compound, symmetry, system, theory, remark, result
Rh₈Mo, "I4/mmm, No. 139", -, AM05, doubtful: it includes the strain energy of another functional's geometry, enthalpy of formation -0.1 eV/atom
ReRu2Sb, Fm-3m, on the lattice of MnRu2Sb, HSE06, -, density of electronic states g(E) within roughly 0.2 eV on either side of the Fermi level 0.305 states/eV per atom; spin polarization ratio near the Fermi energy 91.15 %; maximum local spin moment 1.889 Bohr magnetons